Relaxed structures from a DFT study of the reaction GaCH3(g) → GaCH3* (adsorption of a growth species) on clean InAs(111)B-2×2

They can include metastable forms and reference structures, such as a clean host or a free molecule. Learned potentials proposed many of the starting structures, and made any amorphous part.

A slab (As48CGaH21In36), relaxed in r2SCAN+rVV10 with the first 45 atoms held:
107
Lattice="14.8993 0 0 7.4496 12.9031 0 0 0 27.5" pbc="T T F"
H 3.526 0.086 6
H 5.761 1.204 6
H 13.061 3.011 6
H 10.976 4.388 6
H 13.211 5.505 6
H 5.611 7.312 6
H 18.425 8.689 6
H 5.761 9.806 6
H 13.061 11.613 6
As 4.966 0 6.51
As 12.416 4.301 6.51
As 4.966 8.602 6.51
H 12.416 0 7.4
H 1.242 2.151 7.4
H 8.691 2.151 7.4
H 4.966 4.301 7.4
H 8.691 6.452 7.4
H 16.141 6.452 7.4
H 12.416 8.602 7.4
H 8.691 10.753 7.4
H 16.141 10.753 7.4
In 4.966 0 9.15
In 12.416 0 9.15
In 1.242 2.151 9.15
In 8.691 2.151 9.15
In 4.966 4.301 9.15
In 12.416 4.301 9.15
In 8.691 6.452 9.15
In 16.141 6.452 9.15
In 4.966 8.602 9.15
In 12.416 8.602 9.15
In 8.691 10.753 9.15
In 16.141 10.753 9.15
As 0 0 10.028
As 7.45 0 10.028
As 3.725 2.151 10.028
As 11.175 2.151 10.028
As 7.45 4.301 10.028
As 14.899 4.301 10.028
As 3.725 6.452 10.028
As 11.175 6.452 10.028
As 7.45 8.602 10.028
As 14.899 8.602 10.028
As 11.175 10.753 10.028
As 18.624 10.753 10.028
In 14.798 0.01 12.63
In 7.377 4.302 12.629
In 14.798 8.592 12.63
In 11.247 10.725 12.649
In 18.696 10.782 12.649
In 11.233 2.124 12.663
In 3.793 2.205 12.659
In 14.881 4.301 12.712
In 3.793 6.399 12.659
In 11.233 6.48 12.663
In 7.433 8.608 12.699
In 14.883 12.898 12.698
As 2.469 0.011 13.178
As 17.368 8.592 13.179
As 9.917 4.301 13.28
As 2.494 4.301 13.616
As 9.95 8.617 13.551
As 17.399 12.889 13.551
As 6.23 2.152 13.656
As 13.663 2.155 13.685
As 13.664 6.447 13.685
As 6.23 6.45 13.657
As 13.674 10.749 13.663
As 6.224 10.756 13.663
In 2.46 0.019 15.712
In 17.359 8.586 15.713
In 9.913 4.303 15.837
In 10.126 8.64 16.225
In 17.576 12.867 16.226
In 6.102 2.303 16.331
In 2.694 4.302 16.315
In 6.103 6.299 16.333
In 13.538 10.558 16.338
In 20.987 10.947 16.338
In 13.526 1.968 16.37
In 13.525 6.633 16.371
As 1.294 2.051 16.902
As 8.75 2.171 16.886
As 8.751 6.435 16.888
As 16.193 6.553 16.902
As 19.716 8.61 16.883
As 16.191 10.625 16.879
As 8.742 10.883 16.877
As 12.267 12.895 16.882
As 12.274 4.301 16.999
As 4.989 4.3 17.595
As 12.354 8.612 17.605
As 19.804 12.893 17.606
As 1.766 1.25 19.167
As 9.544 2.416 19.199
As 11.218 4.301 19.211
As 9.546 6.186 19.201
As 16.665 7.353 19.166
As 18.819 8.606 19.156
As 16.661 9.85 19.153
As 9.211 11.657 19.152
As 11.37 12.9 19.156
Ga 8.067 4.302 19.76
H 5.908 3.409 20.805
H 5.895 5.188 20.78
C 6.511 4.305 20.943
H 6.895 4.323 21.968

A slab (As48CGaH21In36), relaxed in r2SCAN+rVV10 with the first 45 atoms held:
107
Lattice="14.8993 0 0 7.4496 12.9031 0 0 0 27.5" pbc="T T F"
H 3.526 0.086 6
H 5.761 1.204 6
H 13.061 3.011 6
H 10.976 4.388 6
H 13.211 5.505 6
H 5.611 7.312 6
H 18.425 8.689 6
H 5.761 9.806 6
H 13.061 11.613 6
As 4.966 0 6.51
As 12.416 4.301 6.51
As 4.966 8.602 6.51
H 12.416 0 7.4
H 1.242 2.151 7.4
H 8.691 2.151 7.4
H 4.966 4.301 7.4
H 8.691 6.452 7.4
H 16.141 6.452 7.4
H 12.416 8.602 7.4
H 8.691 10.753 7.4
H 16.141 10.753 7.4
In 4.966 0 9.15
In 12.416 0 9.15
In 1.242 2.151 9.15
In 8.691 2.151 9.15
In 4.966 4.301 9.15
In 12.416 4.301 9.15
In 8.691 6.452 9.15
In 16.141 6.452 9.15
In 4.966 8.602 9.15
In 12.416 8.602 9.15
In 8.691 10.753 9.15
In 16.141 10.753 9.15
As 0 0 10.028
As 7.45 0 10.028
As 3.725 2.151 10.028
As 11.175 2.151 10.028
As 7.45 4.301 10.028
As 14.899 4.301 10.028
As 3.725 6.452 10.028
As 11.175 6.452 10.028
As 7.45 8.602 10.028
As 14.899 8.602 10.028
As 11.175 10.753 10.028
As 18.624 10.753 10.028
In 14.806 0.002 12.629
In 7.376 4.286 12.619
In 14.835 8.597 12.633
In 11.22 10.711 12.649
In 7.423 0.001 12.699
In 11.243 2.1 12.659
In 3.788 2.217 12.661
In 14.88 4.3 12.713
In 3.774 6.42 12.664
In 11.256 6.508 12.661
In 7.434 8.597 12.699
In 18.682 10.791 12.66
As 2.472 0.014 13.181
As 9.941 4.305 13.18
As 17.382 8.612 13.282
As 17.384 4.314 13.626
As 6.229 6.43 13.615
As 9.938 8.603 13.6
As 13.654 10.746 13.615
As 17.382 12.901 13.593
As 13.669 2.142 13.68
As 6.223 2.154 13.663
As 13.685 6.459 13.686
As 6.222 10.75 13.656
In 2.478 0.033 15.715
In 9.961 4.314 15.714
In 17.395 8.625 15.839
In 10.117 0.015 16.284
In 6.101 2.354 16.338
In 2.705 4.33 16.329
In 6.143 6.265 16.274
In 10.161 8.61 16.291
In 13.526 10.604 16.274
In 21.029 10.92 16.331
In 13.55 1.967 16.364
In 13.571 6.66 16.372
As 4.828 0.026 16.886
As 1.304 2.06 16.905
As 8.761 2.283 16.874
As 12.303 4.309 16.91
As 8.782 6.347 16.878
As 19.821 8.564 16.899
As 16.13 10.698 16.886
As 8.775 10.877 16.874
As 16.216 6.579 16.997
As 4.982 4.335 17.608
As 12.413 8.646 17.607
As 19.829 12.867 17.595
As 9.213 3.059 19.149
As 9.22 11.655 19.15
As 3.924 0.005 19.159
As 1.763 1.248 19.168
As 11.373 4.301 19.172
As 9.217 5.553 19.152
As 16.747 7.499 19.213
As 19.214 8.002 19.214
As 15.963 9.894 19.203
Ga 18.331 10.227 19.775
H 20.188 11.642 20.817
H 18.648 12.535 20.833
C 19.113 11.56 20.971
H 18.925 11.216 21.992

A slab (As48CGaH21In36), relaxed in r2SCAN+rVV10 with the first 45 atoms held:
107
Lattice="14.8993 0 0 7.4496 12.9031 0 0 0 27.5" pbc="T T F"
H 3.526 0.086 6
H 5.761 1.204 6
H 13.061 3.011 6
H 10.976 4.388 6
H 13.211 5.505 6
H 5.611 7.312 6
H 18.425 8.689 6
H 5.761 9.806 6
H 13.061 11.613 6
As 4.966 0 6.51
As 12.416 4.301 6.51
As 4.966 8.602 6.51
H 12.416 0 7.4
H 1.242 2.151 7.4
H 8.691 2.151 7.4
H 4.966 4.301 7.4
H 8.691 6.452 7.4
H 16.141 6.452 7.4
H 12.416 8.602 7.4
H 8.691 10.753 7.4
H 16.141 10.753 7.4
In 4.966 0 9.15
In 12.416 0 9.15
In 1.242 2.151 9.15
In 8.691 2.151 9.15
In 4.966 4.301 9.15
In 12.416 4.301 9.15
In 8.691 6.452 9.15
In 16.141 6.452 9.15
In 4.966 8.602 9.15
In 12.416 8.602 9.15
In 8.691 10.753 9.15
In 16.141 10.753 9.15
As 0 0 10.028
As 7.45 0 10.028
As 3.725 2.151 10.028
As 11.175 2.151 10.028
As 7.45 4.301 10.028
As 14.899 4.301 10.028
As 3.725 6.452 10.028
As 11.175 6.452 10.028
As 7.45 8.602 10.028
As 14.899 8.602 10.028
As 11.175 10.753 10.028
As 18.624 10.753 10.028
In 14.793 0.006 12.637
In 3.784 2.195 12.648
In 7.388 4.305 12.638
In 14.852 8.641 12.613
In 7.446 0.013 12.702
In 11.225 2.115 12.673
In 14.897 4.245 12.683
In 3.808 6.389 12.663
In 11.195 6.452 12.656
In 7.398 8.591 12.704
In 11.238 10.707 12.659
In 18.689 10.83 12.663
As 17.408 8.607 13.181
As 9.916 12.9 13.183
As 9.921 4.282 13.348
As 13.695 6.45 13.475
As 9.937 0.011 13.646
As 6.209 2.154 13.629
As 2.49 4.292 13.599
As 9.921 8.591 13.556
As 13.656 2.145 13.709
As 6.23 6.435 13.71
As 6.219 10.755 13.681
As 13.676 10.756 13.665
In 17.426 8.597 15.713
In 9.916 12.879 15.716
In 9.9 4.316 15.92
In 13.704 6.479 16.078
In 9.977 8.541 16.226
In 6.151 2.325 16.298
In 2.764 4.257 16.287
In 13.669 10.734 16.346
In 10.135 0.091 16.37
In 13.571 1.993 16.416
In 6.122 6.239 16.412
In 20.976 10.941 16.362
As 16.269 6.533 16.84
As 4.812 0.021 16.909
As 1.331 2.022 16.909
As 12.366 4.377 16.929
As 19.745 8.587 16.944
As 16.275 10.643 16.91
As 8.746 10.85 16.898
As 8.687 2.263 17.043
As 8.733 6.353 17.103
As 12.458 8.522 17.147
As 4.985 4.244 17.643
As 12.416 0.007 17.655
As 16.613 7.306 19.132
As 1.78 1.21 19.179
As 11.788 5.003 19.232
As 18.774 8.557 19.198
As 16.623 9.807 19.179
As 9.219 11.619 19.172
As 11.384 12.865 19.187
As 8.395 3.166 19.279
As 9.292 5.362 19.343
Ga 12.013 7.415 19.267
H 10.776 9.146 20.637
C 11.64 8.509 20.839
H 12.497 9.155 21.039
H 11.436 7.89 21.711

A slab (As48CGaH21In36), relaxed in r2SCAN+rVV10 with the first 45 atoms held:
107
Lattice="14.8993 0 0 7.4496 12.9031 0 0 0 27.5" pbc="T T F"
H 3.526 0.086 6
H 5.761 1.204 6
H 13.061 3.011 6
H 10.976 4.388 6
H 13.211 5.505 6
H 5.611 7.312 6
H 18.425 8.689 6
H 5.761 9.806 6
H 13.061 11.613 6
As 4.966 0 6.51
As 12.416 4.301 6.51
As 4.966 8.602 6.51
H 12.416 0 7.4
H 1.242 2.151 7.4
H 8.691 2.151 7.4
H 4.966 4.301 7.4
H 8.691 6.452 7.4
H 16.141 6.452 7.4
H 12.416 8.602 7.4
H 8.691 10.753 7.4
H 16.141 10.753 7.4
In 4.966 0 9.15
In 12.416 0 9.15
In 1.242 2.151 9.15
In 8.691 2.151 9.15
In 4.966 4.301 9.15
In 12.416 4.301 9.15
In 8.691 6.452 9.15
In 16.141 6.452 9.15
In 4.966 8.602 9.15
In 12.416 8.602 9.15
In 8.691 10.753 9.15
In 16.141 10.753 9.15
As 0 0 10.028
As 7.45 0 10.028
As 3.725 2.151 10.028
As 11.175 2.151 10.028
As 7.45 4.301 10.028
As 14.899 4.301 10.028
As 3.725 6.452 10.028
As 11.175 6.452 10.028
As 7.45 8.602 10.028
As 14.899 8.602 10.028
As 11.175 10.753 10.028
As 18.624 10.753 10.028
In 14.805 0.001 12.631
In 7.369 4.309 12.625
In 14.818 8.596 12.625
In 7.43 0 12.706
In 11.247 2.119 12.657
In 3.792 2.199 12.655
In 14.878 4.301 12.705
In 3.788 6.411 12.661
In 11.238 6.493 12.661
In 7.427 8.603 12.705
In 11.241 10.707 12.655
In 18.697 10.787 12.657
As 2.478 0.001 13.192
As 9.924 4.3 13.236
As 17.374 8.604 13.234
As 9.941 0.001 13.558
As 2.492 4.294 13.583
As 9.941 8.61 13.582
As 6.23 2.159 13.655
As 13.668 2.151 13.676
As 6.225 6.444 13.663
As 13.675 6.459 13.662
As 13.679 10.745 13.655
As 6.218 10.753 13.676
In 2.4 -0.001 15.726
In 9.939 4.376 15.777
In 17.389 8.527 15.773
In 10.069 0 16.225
In 6.128 2.375 16.313
In 2.687 4.251 16.266
In 6.111 6.263 16.341
In 13.561 6.641 16.339
In 10.135 8.652 16.265
In 13.574 10.528 16.313
In 13.5 1.977 16.356
In 20.95 10.929 16.355
As 1.247 2.039 16.896
As 12.301 4.349 16.926
As 8.76 6.44 16.884
As 16.21 6.465 16.883
As 19.749 8.557 16.925
As 8.696 10.864 16.896
As 4.75 0 16.971
As 8.812 2.436 17.161
As 16.26 10.468 17.154
Ga 7.539 0.002 17.406
As 12.307 0.001 17.584
As 4.937 4.293 17.601
As 12.385 8.609 17.6
As 3.77 -0.001 19.226
As 1.622 1.247 19.176
As 11.476 4.6 19.214
As 9.355 5.906 19.185
As 16.803 7.003 19.183
As 18.923 8.31 19.212
As 9.07 11.656 19.177
C 7.439 0.002 19.391
As 9.294 3.434 19.367
As 16.74 9.476 19.361
H 6.912 0.891 19.741
H 14.362 12.016 19.742
H 8.45 0.002 19.801

A slab (As48CGaH21In36), relaxed in r2SCAN+rVV10 with the first 45 atoms held:
107
Lattice="14.8993 0 0 7.4496 12.9031 0 0 0 27.5" pbc="T T F"
H 3.526 0.086 6
H 5.761 1.204 6
H 13.061 3.011 6
H 10.976 4.388 6
H 13.211 5.505 6
H 5.611 7.312 6
H 18.425 8.689 6
H 5.761 9.806 6
H 13.061 11.613 6
As 4.966 0 6.51
As 12.416 4.301 6.51
As 4.966 8.602 6.51
H 12.416 0 7.4
H 1.242 2.151 7.4
H 8.691 2.151 7.4
H 4.966 4.301 7.4
H 8.691 6.452 7.4
H 16.141 6.452 7.4
H 12.416 8.602 7.4
H 8.691 10.753 7.4
H 16.141 10.753 7.4
In 4.966 0 9.15
In 12.416 0 9.15
In 1.242 2.151 9.15
In 8.691 2.151 9.15
In 4.966 4.301 9.15
In 12.416 4.301 9.15
In 8.691 6.452 9.15
In 16.141 6.452 9.15
In 4.966 8.602 9.15
In 12.416 8.602 9.15
In 8.691 10.753 9.15
In 16.141 10.753 9.15
As 0 0 10.028
As 7.45 0 10.028
As 3.725 2.151 10.028
As 11.175 2.151 10.028
As 7.45 4.301 10.028
As 14.899 4.301 10.028
As 3.725 6.452 10.028
As 11.175 6.452 10.028
As 7.45 8.602 10.028
As 14.899 8.602 10.028
As 11.175 10.753 10.028
As 18.624 10.753 10.028
In 11.255 2.126 12.645
In 3.791 2.192 12.649
In 7.368 4.296 12.621
In 14.852 8.594 12.638
In 11.222 10.707 12.649
In 22.238 12.891 12.634
In 7.43 -0.001 12.695
In 14.875 4.303 12.708
In 3.768 6.444 12.664
In 11.258 6.514 12.664
In 7.432 8.608 12.707
In 18.677 10.766 12.668
As 2.46 0.001 13.174
As 9.935 4.317 13.182
As 17.375 8.607 13.371
As 9.952 0.02 13.527
As 6.225 2.151 13.648
As 2.495 4.301 13.556
As 6.221 6.442 13.624
As 9.938 8.606 13.61
As 13.658 10.744 13.613
As 13.674 2.147 13.677
As 13.69 6.462 13.696
As 6.207 10.742 13.699
In 2.445 0.017 15.707
In 9.923 4.334 15.717
In 17.366 8.639 15.948
In 10.106 0.071 16.192
In 2.686 4.301 16.226
In 6.095 2.355 16.315
In 6.101 6.272 16.28
In 10.14 8.617 16.306
In 13.497 10.618 16.268
In 13.537 1.971 16.358
In 13.553 6.636 16.389
In 20.992 10.929 16.394
As 16.124 10.795 16.798
As 4.807 0.033 16.864
As 1.29 2.056 16.886
As 8.739 2.303 16.879
As 12.27 4.309 16.908
As 8.747 6.37 16.882
As 8.752 10.878 16.903
As 16.222 6.505 16.966
As 19.771 8.558 17.002
As 12.327 0.006 17.587
As 4.936 4.314 17.568
As 12.412 8.65 17.6
As 3.928 0.027 19.143
Ga 16.479 10.654 19.144
As 1.771 1.274 19.154
As 9.18 3.091 19.155
As 11.347 4.323 19.173
As 9.196 5.585 19.154
As 9.223 11.681 19.166
As 17.103 6.564 19.265
As 19.263 7.797 19.295
H 15.19 12.725 19.852
H 9.482 0.071 20.018
C 16.119 12.265 20.197
As 17.269 8.741 20.385
H 16.054 12.067 21.266

A slab (As48CGaH21In36), relaxed in r2SCAN+rVV10 with the first 45 atoms held:
107
Lattice="14.8993 0 0 7.4496 12.9031 0 0 0 27.5" pbc="T T F"
H 3.526 0.086 6
H 5.761 1.204 6
H 13.061 3.011 6
H 10.976 4.388 6
H 13.211 5.505 6
H 5.611 7.312 6
H 18.425 8.689 6
H 5.761 9.806 6
H 13.061 11.613 6
As 4.966 0 6.51
As 12.416 4.301 6.51
As 4.966 8.602 6.51
H 12.416 0 7.4
H 1.242 2.151 7.4
H 8.691 2.151 7.4
H 4.966 4.301 7.4
H 8.691 6.452 7.4
H 16.141 6.452 7.4
H 12.416 8.602 7.4
H 8.691 10.753 7.4
H 16.141 10.753 7.4
In 4.966 0 9.15
In 12.416 0 9.15
In 1.242 2.151 9.15
In 8.691 2.151 9.15
In 4.966 4.301 9.15
In 12.416 4.301 9.15
In 8.691 6.452 9.15
In 16.141 6.452 9.15
In 4.966 8.602 9.15
In 12.416 8.602 9.15
In 8.691 10.753 9.15
In 16.141 10.753 9.15
As 0 0 10.028
As 7.45 0 10.028
As 3.725 2.151 10.028
As 11.175 2.151 10.028
As 7.45 4.301 10.028
As 14.899 4.301 10.028
As 3.725 6.452 10.028
As 11.175 6.452 10.028
As 7.45 8.602 10.028
As 14.899 8.602 10.028
As 11.175 10.753 10.028
As 18.624 10.753 10.028
In 7.478 0.096 12.649
In 7.347 4.281 12.637
In 14.899 8.491 12.608
In 11.08 10.7 12.63
In 11.216 2.086 12.668
In 3.8 2.19 12.663
In 14.879 4.291 12.705
In 3.743 6.458 12.69
In 11.247 6.508 12.671
In 7.406 8.595 12.706
In 18.655 10.786 12.676
In 22.282 12.892 12.651
As 13.641 10.753 13.061
As 9.923 4.306 13.193
As 2.489 0.018 13.345
As 17.364 8.638 13.467
As 13.656 2.14 13.641
As 2.491 4.3 13.591
As 6.206 6.432 13.636
As 6.211 2.14 13.732
As 13.679 6.434 13.712
As 9.901 8.584 13.653
As 21.105 10.752 13.674
As 17.375 12.891 13.66
In 14.009 10.932 15.565
In 9.97 4.361 15.728
In 10.115 12.824 15.901
In 17.252 8.695 16.063
In 13.553 1.946 16.302
In 2.706 4.299 16.28
In 6.095 6.285 16.299
In 6.123 2.268 16.448
In 13.723 6.577 16.421
In 10.067 8.698 16.368
In 20.957 10.912 16.358
In 17.462 12.878 16.395
As 1.325 2.018 16.837
As 8.782 2.326 16.908
As 12.312 4.324 16.933
As 8.781 6.38 16.925
As 12.641 8.937 16.906
As 19.747 8.575 16.964
As 8.708 10.914 17.026
As 16.292 6.496 17.118
As 12.42 12.795 17.311
As 16.036 10.73 17.381
As 12.359 0.004 17.593
As 4.967 4.303 17.601
Ga 13.609 10.594 18.462
As 1.507 1.376 19.182
As 9.23 3.093 19.186
As 11.393 4.323 19.201
As 9.235 5.585 19.196
As 9.009 11.785 19.311
As 3.654 0.213 19.444
As 19.187 8.246 19.36
As 16.985 7.088 19.474
As 17.15 9.486 19.717
C 13.642 10.73 20.413
H 14.098 11.672 20.715
H 14.235 9.898 20.796
H 12.625 10.669 20.802
